compound  space group  case  method  result
Eu2H3Cl  P-3m1  Se substituting for Cl, 1 in 4  PBEsol  lattice constant a 3.934 Å; cell parameter along the c axis 6.609 Å; mean dopant–neighbour distance over the 14 closest atoms 3.156 Å; relative variation of the volume per atom 0.612 %
(11-20) NbV2C2 surface  R-3m  t_film = 7.5 Å  HSE06  magnetization M 0.17 μ_B/atom
(10-10) Sc2Co3Ga surface  P63/mmc  t_film = 8.6 Å  PET-OMat-S (machine-learned potential)  surface energy 1.75 J/m²
NbW3Mo8  Cmmm  vanadium at the molybdenum position (next to 6 Mo and 2 Nb), 12.5% V substitution  HISS  electronic DOS in a window of about ±0.4 eV centered on the Fermi energy 0.357 states/eV per atom